At the r²SCAN level, TiAgAu2 intermetallic in P4/mmm shows a reflectance (450 nm) of 49 %, a reflectance (550 nm) of 52 %, a reflectance (633 nm) of 61 % and a reflectance (650 nm) of 63 %. According to r²SCAN, Pt6AgAuB2 (platinum silver gold boride) in P6/mmm has a reflectance (450 nm) of 55 %, a reflectance (550 nm) of 57 %, a reflectance (633 nm) of 64 % and a reflectance (650 nm) of 66 %. At the r²SCAN level, Mg7In in I4/mmm shows a reflectance (450 nm) of 88 %, a reflectance (550 nm) of 88 %, a reflectance (633 nm) of 89 % and a reflectance (650 nm) of 89 %. At the r²SCAN level, ScAgAl intermetallic in P-62m shows a reflectance (450 nm) of 49 %, a reflectance (550 nm) of 57 %, a reflectance (633 nm) of 57 % and a reflectance (650 nm) of 57 %.